First-principles data

rock-salt SnAs (Fm-3m), +2% uniaxial strain along [001], other dimensions held / PBEsol / electronic DOS in a window of about ±0.2 eV centered on the Fermi energy 0.320 states/eV per atom / ⟨v$_F$⟩ 14.73 10⁵ m/s / direction-averaged Drude plasma frequency 8.791 eV / free-carrier plasma energy in the ab plane 8.871 eV / bare c-axis plasma frequency ω$_p$,c 8.628 eV / ρ × λ (directional average) 9.342 10⁻¹⁶ Ω m²
cubic BAs, +2.4% biaxial strain in the (111) plane / GW (G0W0@PBEsol) / calculated E$_{gap}$ 1.63 eV [experiment: unstrained BAs (zincblende, F-43m): band gap = 1.82 eV]
rutile GeO$_2$ (P4$_2$/mnm), started as rutile / PBEsol / bulk elastic modulus 229 GPa [experiment: bulk modulus = 258.85 GPa (rutile, 293 K, adiabatic, Hill average of single-crystal constants, ultrasonic pulse)]
NaYO$_2$ (R$\bar{3}$m) / PET-OMAD-S (machine-learned potential) (remark: without LO-TO splitting) / highest Γ-point phonon frequency 464 1/cm